DFT results

Compound; Space group; Case; Method; Remark; Result
gaseous TiCl4(NCMe); -; name: (acetonitrile)tetrachlorotitanium; binary-encounter-Bethe (BEB) theory on Hartree-Fock orbitals with an ωB97M-V threshold; "not checked against measurements; Hartree-Fock's electronic state may differ from DFT's"; "peak electron-impact total ionization cross section (TICS) 21.2 Å²; peak position of the electron-impact ionization cross section 74 eV"
[Mo(OH)3(H2O)3]⁺(aq) = [Mo(OH)4(H2O)2](aq) + H⁺(aq); -; -; PBE0-D3(BJ)/SMD//B3LYP-D4 with 12 explicit outer waters; "the same calculation in ωB97M-V/SMD missed its lab check; the method's mean absolute error on like measurements is 2.2 log units"; pKa (25 °C) 5.2
orthorhombic Hf0.5Zr0.5O2 sandwiched between two TiN(111) electrodes with 5.6 extra O/nm²; -; "added C atom (bonded to 3 Ti at 2.09 to 2.17 Å and 2 Zr at 2.17 to 2.82 Å; 1.4 Å outside the electrode's outer plane that the polarization points away from) at C on O's site (1.4 Å outside the electrode's outer plane that the polarization points away from) in a stack"; LAK ΔSCF on r2SCAN geometries; "atoms' shifts narrowly missed their lab check; one small model of the interface; the oxide has a head-to-head domain wall; the oxide's binding energies are probably too high"; C 1s binding energy relative to the Fermi level, calibrated to one measured line 282.03 eV
amorphous InGaZnO4; -; "O atom (bonded to 1 In, 1 Ga and 1 Zn; to 1 In, 1 Ga and 2 Zn without the defect; 2.49 Å from the defect) at an O vacancy (charge 0; the missing O was bonded to 2 Ga and 1 Zn; nearest metals In at 2.1 Å, Zn at 2.1 Å, Ga at 2.2 Å, Ga at 2.9 Å and In at 3.2 Å)"; HSE06 on r2SCAN geometries; "such values missed their lab check; a learned potential made the glass"; ¹⁷O NMR quadrupolar coupling parameter C_Q 4.28 MHz
ordered Hf0.5Zr0.5O2; Pc; nearest-neighbor Si_Hf–C_O pair, polar orthorhombic phase, Hf and Zr in alternate (001) planes, charge +4, at a 4-fold site of O, C1 symmetry, local vibrational mode: the highest of 5, an asymmetric O-C-Si stretch; DFT-r2SCAN; -; "fraction of the mode's kinetic energy localized on the defect's C atom 0.63; fraction of the mode's kinetic energy on an O atom 1.28 Å from the defect's C (larger fraction of 2 such atoms) 0.27; KE(O)/KE(mode) for O at 1.28 Å from defect C (lower ratio of 2 such atoms) 0.07; fraction of the mode's kinetic energy localized on the defect's Si atom 0.02"
clean Mo(110); -; "C atom (bonded to H, 2 C and Mg; one of 2 alike) of intact adsorbed MgCp2, surface concentration Γ = 0.89 nm⁻²"; RPBE ΔSCF on r2SCAN+rVV10 geometries; "its lab check passed, but had no case like this; partly dissociated, with a bond stretched by over 18%"; C 1s binding energy (referenced to the Fermi level, calibrated to one measured line) 284.22 eV
2H-tungsten disulphide; P63/mmc; Ti_i defect, each chemical potential set to the energy per atom of the pure element; r2SCAN+rVV10 with HSE06 band edges; "a lower state may be missing; not checked against measurements"; "ΔH_f (E_F = E_VBM + E_g/2) 1.38 eV; thermodynamically stable charge state at E_F = E_VBM + E_g/2 2 e"
clean RuAl(110) surface; -; "surface Ru atom (bonded to 6 Al and 4 Ru, and to N of the adsorbate; 0.2 Å above the adsorbate-free surface's top heavy atom; one of 2 alike) beside intact adsorbed NH2, surface concentration Γ = 1.00 nm⁻²"; PBEsol ΔSCF on r2SCAN+rVV10 geometries; "its lab check passed, but had no case like this; its calibration, in a metal, may not carry over"; Ru 3d5/2 binding energy (referenced to the Fermi level, calibrated to one measured line) 279.03 eV
trigonally bonded (sp²) a-BN; -; one He atom, single-cell bottleneck in a ring containing 9 boron and 9 nitrogen atoms, center-to-nearest-atom distance 2.19 Å in the pristine glass, closest approach 2.30 Å between He and N; r2SCAN on r2SCAN+rVV10 geometries; "not checked against measurements; the glass is a bond-switching model"; "E_a for permeation (highest transition state on the easiest route through the glass vs. the free gas) 0.39 eV; energy barrier for diffusion along the easiest path through the glass (highest point minus lowest-energy site) 0.37 eV"
NiAl (nickel monoaluminide); Pm-3m; anti-site disordering, degree of long-range order η = 0.51, 1 for perfect order, 0 for a random alloy; r2SCAN on PBEsol geometries; a cell changed shape, which a film might not allow; "DOS at E_F 0.43 states/(eV atom); energy per atom relative to the perfect crystal 0.240 eV per atom"
aminated monoclinic HfO2(001), with 3.8 bridging NH2 and 3.8 bridging OH per nm²; -; butanethiol adsorbed, 1.06 nm² cell; r2SCAN+rVV10; the slab has a lower form; "supercell dipole moment change due to adsorption, positive when the positive end points to the vacuum 0.32 e Å; zero-point energy correction to the adsorption energy 0.05 eV; adsorption entropy from harmonic vibrational frequencies at 250 °C and 1 bar -183 J/(mol K)"
fcc Cu(111) / 4 atomic planes of hcp Ti(0001) / hcp Ru(0001) junction; -; bottom-to-top order, 19:13:16 commensurate interface supercell (surface cells per layer), max. strain 2.4%, layer-to-layer twist of close-packed rows 10°, then 14°; RPBE; "the same calculation in r2SCAN missed its lab check; an idealized interface"; "work of adhesion (between the lower Cu and the Ti) 2.73 J/m²; W_ad of the Ti/upper Ru interface 4.38 J/m²"